Computed values

TbLu3Fe4Si8 (Pmm2) by r2SCAN meta-GGA => ΔE_f -0.56 eV/atom